Task: estimate the DFT (r2SCAN) result for Zn₇Cu₂Se₈ in Imm2, No. 44.
Answer: density 5.42 g/cm³, energy above competing phases 73 meV/atom and cohesive energy 2.91 eV/atom

Task: estimate the DFT (r2SCAN) result for La6Bi8O21 in C2/m.
Answer: shear modulus 19 GPa and Young's modulus 47 GPa

Task: estimate the DFT (r2SCAN) result for Hf₂Sc₃B₄N₃ in P6₃/mmc, No. 194.
Answer: net magnetic moment 0.0 μB per atom

Task: estimate the DFT (r2SCAN) result for Li₃NaCs₈Ge₁₂As₄ in R3, No. 146.
Answer: shear modulus 10 GPa and Young's modulus 25 GPa